Calculated properties

[PET-OMAD-S (machine-learned potential)] BaSrTi2S6 (space group #187): wavenumber of the lowest-lying optical phonon at the Brillouin zone centre (negative if imaginary) = -87.53 cm^-1
[PET-MAD-S 1.6 (machine-learned potential)] Sc3AlB2N6 (space group #8): wavenumber of the lowest-lying optical phonon at the Brillouin zone centre (negative if imaginary) = -449.9 cm^-1